When GdNiTl4 (Cmcm) is calculated with PBE+U, the formation energy is -0.04 eV per atom. When TiGeSi (Pmc21) is calculated with PET-OMAD-S (machine-learned potential), the volume is 15.0 Å³ per atom.